r2SCAN gives Sr<sub>2</sub>AlVO<sub>6</sub> in Fm-3m a shear modulus of 125 GPa, a Young's modulus of 307 GPa, a Poisson ratio of 0.23, a density of 5.30 g/cm³, a hydrostatic bulk modulus of 191 GPa and a universal anisotropy index of 0.26. r2SCAN predicts that YPtAl<sub>5</sub> in P4/mmm has a shear modulus of 68.2 GPa, a Young's modulus of 167 GPa, a Poisson ratio of 0.23, a density of 5.45 g/cm³, a hydrostatic bulk modulus of 102 GPa and a universal anisotropy index of 0.20. r2SCAN predicts that β-NiZn in Pm-3m has a shear modulus of 52.2 GPa, a Young's modulus of 142 GPa, a Poisson ratio of 0.36, a density of 8.90 g/cm³, a hydrostatic bulk modulus of 171 GPa and a universal anisotropy index of 10. r2SCAN gives BaPt2Al in Pmmn a shear modulus of 25.0 GPa, a Young's modulus of 66.7 GPa, a Poisson ratio of 0.34, a density of 9.68 g/cm³, a hydrostatic bulk modulus of 67.2 GPa and a universal anisotropy index of 1.0. r2SCAN+rVV10 gives ZnCl<sub>2</sub> (zinc chloride) in P4<sub>2</sub>/nmc a shear modulus of 10.8 GPa, a Young's modulus of 27.6 GPa, a Poisson ratio of 0.28, a density of 3.20 g/cm³, a hydrostatic bulk modulus of 19.1 GPa and a universal anisotropy index of 2.9. Measurements on ZnCl2 (P42/nmc) find a density of 3.09 g/cm³ (β, calculated from lattice parameters). Measurements on ZnCl2 (distorted CdI2 type) find a bulk modulus of 45 GPa (high-pressure form). r2SCAN predicts that La3SnSi in Cmmm has a shear modulus of 30.2 GPa, a Young's modulus of 76.2 GPa, a Poisson ratio of 0.26, a density of 5.99 g/cm³, a hydrostatic bulk modulus of 52.7 GPa and a universal anisotropy index of 0.28. r2SCAN predicts that ScMgZn<sub>6</sub> in Amm2 has a shear modulus of 25.6 GPa, a Young's modulus of 69.2 GPa, a Poisson ratio of 0.35, a density of 5.99 g/cm³, a hydrostatic bulk modulus of 78.6 GPa and a universal anisotropy index of 12. r2SCAN gives VAl<sub>28</sub> in I-43m a shear modulus of 21.6 GPa, a Young's modulus of 59.8 GPa, a Poisson ratio of 0.38, a density of 2.84 g/cm³, a hydrostatic bulk modulus of 86.5 GPa and a universal anisotropy index of 1.5.